When Cr substituting for Si in 4H-CSi (space group P6_3mc, #186) (4H polytype, charge 0, spin 1, on the quasi-cubic site of Si, about C3v symmetry, nucleus: Si with 4 C at 1.88 to 1.89 Å, 3.07 Å from the atom with the most spin, mean of 9 alike) is calculated with DD-PBE0 on HSE06 geometries, the net unpaired spin inside the atomic Voronoi polyhedron is 0.009 electrons.

We ran r2SCAN+rVV10 on a surface O atom (bonded to Si, and to Hf of the adsorbate; accepting an H bond from O; 0.6 Å below the adsorbate-free surface's top heavy atom; one of 2 alike) beside the adsorbed product of the step O-H* + O-Hf(C5H5)(NMe2)2* → (O)2Hf(C5H5)(NMe2)* + HNMe2 (earlier: HfCp(NMe2)3 binds at O-H and loses NMe2 as HNMe2) on amorphous SiO2 with 4.1 OH per nm² (coverage 0.69 per nm²) (remark: one small patch, and a learned potential made the glass; the surface is metastable, as it has a lower form; the product may have lower forms) and found that its d_O-Si is 1.62 angstrom, its surface–adsorbate O–Hf bond length is 2.02 angstrom and its H···A hydrogen-bond length (accepted from O) is 1.66 angstrom.